Calculations on partially F-substituted Si(110):H (one H per top Si atom, 7.2 H nm⁻² exchanged for F) (1.25 nm² surface cell) with r2SCAN+rVV10 (remark: from a provisional projection) yield an average F–Si ICOHP of added F bonded to 1 Si of -8.03 eV and a mean BO(F–Si) by ICOBI, added F bonded to 1 Si of 0.65.